Simulation summary

1. Co$_2$HfSi$_2$ (space group I4/mmm), r2SCAN structure: LAK v$_F$ (Fermi-surface average) 5.40 ×10⁵ m/s
2. δ′-LiAl$_3$, r2SCAN structure: HSE06 v$_F$ (Fermi-surface average) 14.1 ×10⁵ m/s
3. half-Heusler NiMgSb, r2SCAN structure: PBEsol v$_F$ (Fermi-surface average) 7.28 ×10⁵ m/s
4. rutile-type IrO$_2$, r2SCAN structure: r2SCAN v$_F$ (Fermi-surface average) 3.74 ×10⁵ m/s
5. Nb$_4$BaO$_6$ (space group P4/mmm), r2SCAN structure: PBEsol v$_F$ (Fermi-surface average) 5.07 ×10⁵ m/s
6. Mg$_4$BaGe$_3$ (space group P4/mmm), r2SCAN structure: r2SCAN (remark: its Fermi surface is small, so slight doping could change this greatly) v$_F$ (Fermi-surface average) 4.02 ×10⁵ m/s
7. B33 NiHf (space group Cmcm), r2SCAN structure, axes a < c < b: HSE06 v$_F$ (Fermi-surface average) 5.18 ×10⁵ m/s
8. Ni$_2$LuB$_2$C (space group I4/mmm), r2SCAN structure: PBEsol v$_F$ (Fermi-surface average) 4.35 ×10⁵ m/s
9. CdRuLa$_4$ (space group F$\bar{4}$3m), r2SCAN structure: r2SCAN with spin–orbit coupling v$_F$ (Fermi-surface average) 1.58 ×10⁵ m/s
10. γ-Nb$_4$N$_3$, r2SCAN structure: LAK v$_F$ (Fermi-surface average) 6.61 ×10⁵ m/s
11. rock-salt YP (space group Fm-3m), r2SCAN structure: HSE06 (remark: its Fermi surface is small, so slight doping could change this greatly) v$_F$ (Fermi-surface average) 5.66 ×10⁵ m/s
12. Sn$_3$Sc$_5$ (space group P6$_3$/mcm), r2SCAN structure: r2SCAN v$_F$ (Fermi-surface average) 2.07 ×10⁵ m/s
13. Ir$_3$ScB$_4$ (space group P6$_3$/m), r2SCAN structure: PBEsol v$_F$ (Fermi-surface average) 4.22 ×10⁵ m/s
14. Ta$_5$Ge$_3$ (space group I4/mcm), r2SCAN structure: LAK v$_F$ (Fermi-surface average) 3.69 ×10⁵ m/s
15. IrNb (space group Pmma), r2SCAN structure, axes b < c < a: r2SCAN with spin–orbit coupling v$_F$ (Fermi-surface average) 4.86 ×10⁵ m/s
16. InCu$_2$La$_2$ (space group P4/mbm), r2SCAN structure: PBEsol v$_F$ (Fermi-surface average) 3.76 ×10⁵ m/s